Simulation summary

## Cs3CrSe4 (space group Aem2)
DFT-HSE06 results
theoretical energy band gap: 0.69 eV

## NiAsTe (space group P21/c)
DFT-HSE06 results
theoretical energy band gap: 0.00 eV

## BaMnO2Se (space group Cmcm)
DFT-HSE06 results
theoretical energy band gap: 1.30 eV

## SrPd3Sb (space group Imma)
DFT-r2SCAN results
theoretical energy band gap: 0.00 eV

## Ba3CeSe7 (space group Imm2)
DFT-HSE06 results
theoretical energy band gap: 1.75 eV

## NaLiCaI4 (space group Imma)
r2SCAN+rVV10 results
theoretical energy band gap: 4.18 eV

## I2Cl (space group C2)
DFT-HSE06 results
theoretical energy band gap: 2.26 eV

## C6H8ClCuN2 (space group C2/c)
r2SCAN+rVV10 results
theoretical energy band gap: 1.49 eV